| crystal | case | method | remark | minimum Mo(molecule)–O(surface) distance [Å] | z(Mo, precursor) − z(top heavy atom, undisturbed layer) [Å] | Bader net charge of the adsorbate [e] |
|---|---|---|---|---|---|---|
| amorphous MoO3 with 4.1 OH per nm² (a model of molybdenum's native oxide) | MoCl5 adsorbed on a full inhibitor layer of acetic acid (bound by AcOH + OH* → C2H3O2* + H2O; 4.1 per nm²), less one molecule per cell,, 1.46 nm² cell | r2SCAN+rVV10 | one patch of a glass that a learned potential made; the reference layer relaxed to a lower form | 2.06 | 0.9 | -0.03 |